According to BEEF-vdW on rev-vdW-DF2 geometries, an ordered monolayer of the carboxylic acid C3H6O2 (R-COOH → RCOO* + ½ H2, R = ethyl) on bare Rh(111) (5.36 molecules per nm², 1 per cell) (remark: this kind of calculation missed its lab check; such changes were mostly too negative) has a WF shift vs. uncoated substrate of -1.51 eV.